Formula & System & Method & Remark & Result \\
\hline
amorphous multicomponent oxide with In, Ga and Zn cations in a mole ratio of 5:1:6 & O atom (bonded to 1 In and 3 Zn; 2.92 Å from the defect) at an O vacancy holding one H (charge +1; as H on metal; the missing O was bonded to 1 In, 1 Ga and 2 Zn; nearest metals Zn at 1.9 Å, In at 2.0 Å, Ga at 2.9 Å, Zn at 3.5 Å and Zn at 3.6 Å) & HSE06 on r2SCAN geometries & such values missed their lab check; a learned potential made the glass; includes a lasting rearrangement of the glass; the sign means little, as η is near 1 & ¹⁷O quadrupole coupling C_Q (eQV_zz/h) 0.73 MHz \\
amorphous In-Ga-Zn oxide (In:Ga:Zn = 1:3:6) & O atom (bonded to 1 In, 1 Ga and 1 Zn; 2.25 Å from the defect) at interstitial H (charge +1; as a hydroxyl; nearest metals Zn at 2.5 Å, Zn at 2.5 Å, In at 2.7 Å, Ga at 2.9 Å and Zn at 3.0 Å) & LAK on r2SCAN geometries & such values missed their lab check; a learned potential made the glass; the structure isn't a minimum in HSE06 & ¹⁷O quadrupole coupling C_Q (eQV_zz/h) 3.53 MHz \\
amorphous-phase InGaZnO$_{4}$ & O atom (neighbours Zn at 1.86 Å (which has 3 O), In at 2.04 Å (5 O), In at 2.10 Å (5 O); 3.3 Å from the defect) at an O vacancy (charge +2; the missing O was bonded to 2 In and 1 Ga; nearest metals In at 2.3 Å, Ga at 2.9 Å, In at 3.0 Å, Ga at 3.7 Å and Ga at 3.8 Å) & DFT (r2SCAN) & such values missed their lab check; a learned potential made the glass & ¹⁷O quadrupole coupling C_Q (eQV_zz/h) 4.53 MHz; asymmetry parameter η of the electric field gradient tensor 0.06 \\
amorphous multicomponent oxide with In, Ga and Zn cations in a mole ratio of 3:1:1 & O atom (bonded to 1 In and 2 Ga; 3.72 Å from the defect) at interstitial H (charge +1; as a hydroxyl; nearest metals In at 2.6 Å, Zn at 2.7 Å, In at 2.7 Å, Ga at 2.7 Å and In at 2.8 Å) & HSE06 on r2SCAN geometries & such values missed their lab check; a learned potential made the glass & ¹⁷O quadrupole coupling C_Q (eQV_zz/h) 3.99 MHz \\
amorphous ternary oxide containing indium and zinc in a mole ratio of 1 to 5 & O atom (bonded to 1 In and 3 Zn at 1.94 to 2.20 Å), defect-free, melt-quenched sample 2 & DFT (r2SCAN) & such values missed their lab check; a learned potential made the glass; the sign means little, as η is near 1 & ¹⁷O quadrupole coupling C_Q (eQV_zz/h) 1.80 MHz; asymmetry parameter η of the electric field gradient tensor 0.94 \\
amorphous multicomponent oxide with In, Ga and Zn cations in a mole ratio of 1:1:2 & O atom (bonded to 1 In and 3 Zn; 3.91 Å from the defect) at interstitial H (charge -1; as H on metal; nearest metals Ga at 1.6 Å, Zn at 2.1 Å, Ga at 2.6 Å, Zn at 2.7 Å and Ga at 3.1 Å) & LAK on r2SCAN geometries & such values missed their lab check; a learned potential made the glass; usually not the lowest form at this charge & ¹⁷O quadrupole coupling C_Q (eQV_zz/h) 1.99 MHz \\
amorphous multicomponent oxide with In, Ga and Zn cations in a mole ratio of 1:3:2 & O atom (bonded to 1 In, 2 Ga and 1 Zn; to 1 In, 1 Ga and 1 Zn without the defect; 2.45 Å from the defect) at interstitial H (charge -1; as H on metal; nearest metals Zn at 1.8 Å, In at 1.9 Å, Ga at 2.7 Å, In at 3.2 Å and Ga at 3.2 Å) & DFT (r2SCAN) & such values missed their lab check; a learned potential made the glass; usually not the lowest form at this charge & ¹⁷O quadrupole coupling C_Q (eQV_zz/h) -1.52 MHz; asymmetry parameter η of the electric field gradient tensor 0.58 \\
amorphous Ga-Zn oxide (Ga:Zn = 2:1) & O atom (bonded to 2 Ga and 1 Zn at 1.84 to 1.91 Å), defect-free, quenched sample 1 & LAK on r2SCAN geometries & such values missed their lab check; a learned potential made the glass & ¹⁷O quadrupole coupling C_Q (eQV_zz/h) 5.22 MHz \\
amorphous-phase Ga$_{2}$O$_{3}$ & O atom (bonded to 3 Ga; 3.08 Å from the defect) at an O vacancy (charge 0; the missing O was bonded to 3 Ga; nearest metals Ga at 1.3 Å, Ga at 1.7 Å, Ga at 2.4 Å, Ga at 3.3 Å and Ga at 3.7 Å) & HSE06 on r2SCAN geometries & such values missed their lab check; a learned potential made the glass & ¹⁷O quadrupole coupling C_Q (eQV_zz/h) 6.54 MHz \\
amorphous multicomponent oxide with In, Ga and Zn cations in a mole ratio of 2:1:2 & O atom (bonded to 2 In and 2 Zn; 2.90 Å from the defect) at an O vacancy (charge +2; the missing O was bonded to 2 In and 1 Zn; nearest metals In at 2.3 Å, In at 2.4 Å, Zn at 2.8 Å, In at 2.8 Å and In at 3.1 Å) & DFT (r2SCAN) & such values missed their lab check; a learned potential made the glass & ¹⁷O quadrupole coupling C_Q (eQV_zz/h) 3.33 MHz; asymmetry parameter η of the electric field gradient tensor 0.20 \\
amorphous multicomponent oxide with In, Ga and Zn cations in a mole ratio of 1:1:4 & O atom (bonded to 1 In and 3 Zn; 2.69 Å from the defect) at interstitial H (charge -1; as H on metal; nearest metals Zn at 1.7 Å, In at 1.9 Å, Zn at 2.5 Å, In at 2.9 Å and Zn at 3.2 Å) & LAK on r2SCAN geometries & such values missed their lab check; a learned potential made the glass; usually not the lowest form at this charge & ¹⁷O quadrupole coupling C_Q (eQV_zz/h) 3.04 MHz \\
amorphous ternary oxide containing indium and zinc in a mole ratio of 1 to 1 & O atom (bonded to 3 In and 1 Zn; 2.72 Å from the defect) at interstitial H (charge -1; as H on metal; nearest metals Zn at 1.7 Å, Zn at 1.8 Å, In at 2.2 Å, Zn at 3.3 Å and Zn at 3.3 Å) & HSE06 on r2SCAN geometries & such values missed their lab check; a learned potential made the glass; usually not the lowest form at this charge; includes a lasting rearrangement of the glass; the sign means little, as η is near 1 & ¹⁷O quadrupole coupling C_Q (eQV_zz/h) -2.45 MHz \\
amorphous In-Ga-Zn oxide (In:Ga:Zn = 1:2:1) & O atom (bonded to 1 In, 1 Ga and 1 Zn at 1.92 to 2.05 Å), defect-free, quenched sample 3 & HSE06 on r2SCAN geometries & such values missed their lab check; a learned potential made the glass & ¹⁷O quadrupole coupling C_Q (eQV_zz/h) 4.25 MHz \\
amorphous ternary oxide containing indium and zinc in a mole ratio of 2 to 1 & O atom (bonded to 4 In; 2.82 Å from the defect) at interstitial H (charge +1; as a hydroxyl; nearest metals Zn at 2.4 Å, In at 2.7 Å, In at 2.7 Å, Zn at 2.8 Å and In at 2.9 Å) & LAK on r2SCAN geometries & such values missed their lab check; a learned potential made the glass; includes a lasting rearrangement of the glass & ¹⁷O quadrupole coupling C_Q (eQV_zz/h) 2.07 MHz \\
amorphous ternary oxide containing indium and gallium in a mole ratio of 1 to 5 & O atom (bonded to 1 In and 2 Ga; 2.95 Å from the defect) (the higher in coupling of 2 such) at an O vacancy holding two H (charge 0; as two H on metals; the missing O was bonded to 3 Ga; nearest metals Ga at 2.0 Å, Ga at 2.0 Å, Ga at 2.5 Å, Ga at 3.2 Å and Ga at 3.6 Å) & LAK on r2SCAN geometries & such values missed their lab check; a learned potential made the glass & ¹⁷O quadrupole coupling C_Q (eQV_zz/h) 4.43 MHz \\
amorphous multicomponent oxide with In, Ga and Zn cations in a mole ratio of 1:4:1 & O atom (bonded to 1 In and 2 Ga; 3.11 Å from the defect) at an O vacancy (charge +2; the missing O was bonded to 3 Ga; nearest metals Ga at 2.0 Å, Ga at 2.1 Å, Ga at 2.2 Å, Ga at 2.9 Å and Ga at 3.5 Å) & DFT (r2SCAN) & such values missed their lab check; a learned potential made the glass; includes a lasting rearrangement of the glass & ¹⁷O quadrupole coupling C_Q (eQV_zz/h) 4.27 MHz; asymmetry parameter η of the electric field gradient tensor 0.46 \\
amorphous-phase In$_{2}$O$_{3}$ & O atom (bonded to 3 In; 2.56 Å from the defect) at an O vacancy holding one H (charge +1; as H on metal; the missing O was bonded to 4 In; nearest metals In at 2.0 Å, In at 2.1 Å, In at 2.4 Å, In at 2.4 Å and In at 3.7 Å) & LAK on r2SCAN geometries & such values missed their lab check; a learned potential made the glass & ¹⁷O quadrupole coupling C_Q (eQV_zz/h) 4.00 MHz \\
amorphous multicomponent oxide with In, Ga and Zn cations in a mole ratio of 2:1:1 & O atom (bonded to 1 Ga and 2 Zn; 2.68 Å from the defect) at interstitial H (charge -1; as a hydroxyl; nearest metals In at 2.6 Å, In at 2.7 Å, Zn at 2.8 Å, Ga at 2.8 Å and Zn at 3.2 Å) & HSE06 on r2SCAN geometries & such values missed their lab check; a learned potential made the glass; it may ionize in a larger cell; metals trap two of the electrons, and in HSE06 such forms are almost never as stable as charge +1 & ¹⁷O quadrupole coupling C_Q (eQV_zz/h) 5.81 MHz \\
amorphous multicomponent oxide with In, Ga and Zn cations in a mole ratio of 2:2:1 & O atom (bonded to 2 In, 1 Ga and 1 Zn; 3.80 Å from the defect) at interstitial H (charge -1; as a hydroxyl; nearest metals Zn at 2.6 Å, In at 2.7 Å, In at 2.8 Å, In at 3.0 Å and Ga at 3.2 Å) & DFT (r2SCAN) & such values missed their lab check; a learned potential made the glass; metals trap two of the electrons, and in HSE06 such forms are almost never as stable as charge +1; includes a lasting rearrangement of the glass & ¹⁷O quadrupole coupling C_Q (eQV_zz/h) 2.42 MHz; asymmetry parameter η of the electric field gradient tensor 0.60 \\
amorphous ternary oxide containing indium and gallium in a mole ratio of 3 to 1 & O atom (bonded to 2 In and 1 Ga at 1.83 to 2.31 Å), defect-free, melt-quenched sample 1 & r2SCAN with semicore states & such values missed their lab check; a learned potential made the glass & ¹⁷O quadrupole coupling C_Q (eQV_zz/h) 4.76 MHz \\
amorphous ternary oxide containing indium and gallium in a mole ratio of 1 to 1 & O atom (bonded to 4 In at 2.12 to 2.35 Å), defect-free, melt-quenched sample 1 & LAK on r2SCAN geometries & such values missed their lab check; a learned potential made the glass; the sign means little, as η is near 1 & ¹⁷O quadrupole coupling C_Q (eQV_zz/h) -2.19 MHz \\
amorphous In-Ga-Zn oxide (In:Ga:Zn = 3:1:2) & O atom (bonded to 1 In and 2 Zn; 2.60 Å from the defect) at an O vacancy (charge +2; the missing O was bonded to 2 In and 2 Zn; nearest metals Zn at 1.9 Å, In at 2.2 Å, In at 2.3 Å, Zn at 2.5 Å and In at 3.6 Å) & DFT (r2SCAN) & such values missed their lab check; a learned potential made the glass & ¹⁷O quadrupole coupling C_Q (eQV_zz/h) 2.75 MHz; asymmetry parameter η of the electric field gradient tensor 0.84 \\
amorphous ternary oxide containing indium and gallium in a mole ratio of 1 to 2 & O atom (neighbours Ga at 1.80 Å (which has 4 O), Ga at 1.97 Å (5 O), In at 2.16 Å (6 O), In at 2.30 Å (5 O); 2.64 Å from the defect) at interstitial H (charge -1; as H on metal; nearest metals In at 1.9 Å, In at 1.9 Å, Ga at 2.7 Å, Ga at 2.8 Å and Ga at 3.3 Å) & LAK on r2SCAN geometries & such values missed their lab check; a learned potential made the glass; usually not the lowest form at this charge; the sign means little, as η is near 1 & ¹⁷O quadrupole coupling C_Q (eQV_zz/h) 2.68 MHz; asymmetry parameter η of the electric field gradient tensor 0.92 \\
amorphous ternary oxide containing indium and zinc in a mole ratio of 1 to 2 & O atom (bonded to 1 In and 2 Zn; to 2 In and 2 Zn without the defect; 2.76 Å from the defect) at an O vacancy (charge +2; the missing O was bonded to 3 In and 2 Zn; nearest metals Zn at 2.2 Å, In at 2.4 Å, In at 2.4 Å, Zn at 2.4 Å and In at 2.6 Å) & HSE06 on r2SCAN geometries & such values missed their lab check; a learned potential made the glass & ¹⁷O quadrupole coupling C_Q (eQV_zz/h) -2.82 MHz \\